We ran PET-OMAD-S (machine-learned potential) on RbOH [P2_1/m] (+1.6% (001) biaxial strain, out-of-plane dimension fixed) and found that its energy difference ΔE with respect to the unstrained lattice is 1.447 meV atom⁻¹ and its mean in-plane stress σ∥ (positive = tensile) is 0.841 GPa.
We ran GGA-PBE on Pt3Fe2Ni5 [P4/mmm] and found that its average volume per atom is 12.7 Å^3/atom.
We ran GGA-PBEsol on LaScAl2O6 [I-42m] and found that its average volume per atom is 10.1 Å^3/atom.
When PtAgCu2 [P2/m] (biaxial ε∥ = +2%, (001) plane) is calculated with GGA-PBEsol, the longest Pt bond length in the first coordination shell is 2.820 Å and the strain along the (001) plane normal is -1.639 %.
We ran GW (G0W0@LDA) on CaTiO3 [P4mm] (at the lattice parameters of PbTiO3) and found that its computed minimum direct band gap is 4.829 eV. In the lab, unstrained CaTiO3 (orthorhombic perovskite, Pnma) shows a smallest direct gap of 3.5 eV (Gamma-Gamma, approximate).
We ran PBE+U on CaCoP2O7 [P-1] and found that its lattice constant a is 6.371 Å, its lattice constant b is 6.595 Å and its c-axis length is 6.975 Å.
When VW2Mo3C6 [P3m1] is calculated with MACE-MPA-0 (machine-learned potential), the bulk modulus B0 is 410 GPa.
We ran PBE+U on maricite-type AgMnVO4 and found that its average volume per atom is 13.1 Å^3/atom.